Mg diffusion in fcc Cu along the Σ3 (112) symmetric tilt grain boundary with tilt axis [1-10] / DFT (PBEsol) (remark: the same calculation in r2SCAN missed its lab check) / activation energy for diffusion along [1-10] (including any defect formation energy) 1.22 eV / activation energy for diffusion along [11-1] (including any defect formation energy) 1.72 eV / activation energy in the easiest direction minus the bulk value -0.66 eV / activation energy in the easiest direction minus the bulk value, plus the segregation energy -0.98 eV
P diffusion along the Σ13 (31-40)[0001] symmetric tilt grain boundary in hcp Ru / RPBE (remark: the same calculation in r2SCAN missed its lab check) / activation energy for diffusion along [0001] (including any defect formation energy) 2.13 eV / activation energy for diffusion along [5-720] (including any defect formation energy) 2.52 eV / activation energy in the easiest direction minus the bulk value -1.22 eV / activation energy in the easiest direction minus the bulk value, plus the segregation energy -3.31 eV
Ti diffusion along the coincidence interface of Cu(111) with Ti-terminated TiN(111), matched at 4:3 surface cells, rotated by 30°, TiN strained by -2.4% and -2.4% / r2SCAN meta-GGA (remark: this method missed its lab check; an idealized interface; may depend on the cell's width) / activation energy for diffusion along [-101] (including any defect formation energy) 1.61 eV / activation energy for diffusion along [1-21] (including any defect formation energy) 1.61 eV / activation energy in the easiest direction minus the bulk value -0.26 eV / activation energy in the easiest direction minus the bulk value, plus the segregation energy -0.51 eV
Cl diffusion along the Σ19 (116)[1-10] symmetric tilt grain boundary in bcc Mo / r2SCAN meta-GGA (remark: this method missed its lab check) / activation energy for diffusion along [1-10] (including any defect formation energy) 1.26 eV / activation energy for diffusion along [33-1] (including any defect formation energy) 3.27 eV / activation energy in the easiest direction minus the bulk value -1.81 eV / activation energy in the easiest direction minus the bulk value, plus the segregation energy -5.01 eV
grain boundary diffusion of Cu along the Σ5 (210)[001] symmetric tilt grain boundary in fcc Rh / RPBE (remark: the same calculation in r2SCAN missed its lab check) / activation energy for diffusion along [001] (including any defect formation energy) 1.53 eV / activation energy for diffusion along [1-20] (including any defect formation energy) 1.91 eV / activation energy in the easiest direction minus the bulk value -1.68 eV / activation energy in the easiest direction minus the bulk value, plus the segregation energy -1.87 eV